Simulation summary

ordered ZnSe0.25S0.75 (space group P-43m, no. 215), Sn on the S site, an ordered alloy, in the growth that favours it most, with chemical potentials relative to the elements of 0 eV for Sn and -1.97 eV for S
functional: r2SCAN with HSE06 band edges
remark: not checked against measurements
charge-state +2 formation energy (EF at the VB maximum): 0.56 eV
charge-state +1 formation energy (EF at the VB maximum): 1.30 eV
charge-state 0 formation energy (EF at the VB maximum): 2.57 eV
charge-state -1 formation energy (EF at the VB maximum): 4.76 eV
charge-state -2 formation energy (EF at the VB maximum): 7.55 eV
formation energy for EF in the middle of the band gap: 2.57 eV

(0001) face of beta-Si3N4 carrying 6.0 NH2 sites and 6.0 NH sites per nm², band of the N-H stretch of weakly hydrogen-bonded NH bonded to two Si (3 modes per cell) at the reacting site before the step N-H* + HfI4 → N-HfI3* + HI, 1.5 nm² cell
functional: r2SCAN+rVV10
remark: not checked against measurements
infrared intensity I⊥ (per cell, field perpendicular to the surface plane): 33 km/mol

wurtzite aluminium nitride, Au on the Al site, charge -1, spin 1/2, about C3v symmetry, nucleus: Al with 4 N at 1.84 to 1.91 Å, 3.09 Å from the atom with the most spin, mean of 3 alike
functional: HSE06 hybrid DFT
remark: the isotropic part lacks core polarization
²⁷Al isotropic hyperfine coupling constant: 2.35 MHz
²⁷Al anisotropic hyperfine constant b (A∥ = a + 2b): 0.79 MHz

zinc-blende GaAs (space group F-43m), Se on As's site next to a vacancy of Ga, charge -1, spin 1/2, about Cs symmetry, nucleus: As with 3 Ga at 2.43 to 2.47 Å, with the most spin, mean of 2 alike
functional: HSE06 hybrid DFT
remark: probably depends on the cell's size; the isotropic part lacks core polarization; in a test radical the isotropic part was over 25% off the all-electron value
⁷⁵As isotropic hyperfine coupling constant a_iso: 390 MHz
axial hyperfine interaction parameter b for ⁷⁵As (where A∥ = a + 2b): 90.4 MHz

Sn–O bond cleavage in Sn(OH)-OSnOH (a cluster model of SnO) by H2O2 in aqueous solution with the reagent's O–O bond left intact, 3 further explicit waters, etchant at 1 mol/L, a path on which the metal first binds the new group
functional: PBE0-D3(BJ)/SMD//B3LYP-D4
remark: this method missed its lab check; in ωB97M-V/SMD it lies below a neighboring minimum, so is no barrier from that side; includes the metal's uptake of water; the metal may hold too few waters; forms with a further bridge, which can be much lower, were left out
ΔG‡ of TS2 (Sn–O bond making with H transfer, 25 °C) measured from the separated reactants: -70.5 kJ/mol

zirconium(IV) silicate (space group I41/amd, no. 141), C on the Si site
functional: HSE06 hybrid DFT
emission FWHM at 300 K for electron capture in charge state +1: 0.79 eV

amorphous multicomponent oxide with In, Ga and Zn cations in a mole ratio of 5:1:6, O atom (bonded to 2 In and 2 Zn; 3.25 Å from the defect) at an O vacancy (charge 0; the missing O was bonded to 1 In, 1 Ga and 2 Zn; nearest metals Ga at 1.4 Å, Zn at 1.6 Å, Zn at 1.7 Å, In at 2.7 Å and Zn at 3.3 Å)
functional: r2SCAN meta-GGA
remark: not checked against measurements; a learned potential made the glass; with the core hole its sign may differ
initial-state O 1s core-level binding energy shift relative to the O average in the defect-free film: -0.19 eV
initial-state O 1s core-level binding energy shift relative to the same atom in the defect-free structure: 0.05 eV

carbon (space group Fd-3m, no. 227), defect pair of a substitutional As atom and the C self-interstitial, in its lowest form at each charge
functional: HSE06 hybrid DFT
(0/-1) charge transition level above the VBM at -1.5% hydrostatic volume change: 4.261 eV
(0/-1) charge transition level above the VBM at +1.5% hydrostatic volume change: 4.237 eV
thermodynamic transition level 0/-1 above the valence band edge for -2% biaxial strain on (001), in the most stable defect orientation: 4.008 eV
thermodynamic transition level 0/-1 above the valence band edge for +2% biaxial strain on (001), in the most stable defect orientation: 3.909 eV
(0/-1) charge transition level above the VBM at -1% strain under uniaxial stress along [110], most favorable defect orientation: 4.186 eV
(0/-1) charge transition level above the VBM at +1% strain under uniaxial stress along [110], most favorable defect orientation: 4.157 eV

titanium (space group P63/mmc, no. 194), self-supporting film (orientation (10-10), thickness 0.76 nm), 6 atomic layers, both faces Ti-terminated and cut 0.85 Å above the next layer
functional: RPBE on rescaled r2SCAN geometries
remark: a lower magnetic state may have been missed; the relaxation wasn't fully converged; functionals differ widely on its moments
highest atom-resolved magnetic moment: 0.37 μB
lowest site magnetic moment (largest moment taken as positive): 0.00 μB
signed sum of atomic magnetic moments in the 6-atom cell: 1.02 μB

non-crystalline In-Zn oxide of metal composition In:Zn = 1:3, Zn atom (bonded to 3 O and 1 H; to 4 O without the defect; 2.14 Å from the defect) at an O vacancy holding one H (charge +1; as H on metal; the missing O was bonded to 4 Zn; nearest metals Zn at 1.9 Å, Zn at 2.0 Å, Zn at 2.1 Å, Zn at 2.7 Å and Zn at 3.4 Å)
functional: LAK on r2SCAN geometries
remark: such values missed their lab check; a learned potential made the glass
nuclear quadrupole coupling constant C_Q of ⁶⁷Zn: 35.2 MHz

gaseous GeMe2Br2, name: dibromodimethylgermane
functional: G0W0@ωB97X-D3(BJ)//ωB97X-D3(BJ)
remark: not checked against measurements
vertical ionization energy from occupied level 9 (counted from the HOMO, degenerate levels as one): 23.0 eV
vertical ionization energy from occupied level 10 (counted from the HOMO, degenerate levels as one): 23.2 eV
vertical ionization energy from occupied level 11 (counted from the HOMO, degenerate levels as one): 23.6 eV
vertical ionization energy from occupied level 12 (counted from the HOMO, degenerate levels as one): 24.6 eV

ordered Mg0.75Cd0.25Te (space group P-43m, no. 215), B on the Te site, an ordered alloy
functional: HSE06 hybrid DFT
remark: a lower state may be missing; a charge may not be stable; a further charge may be stable
highest stable charge state: 5 e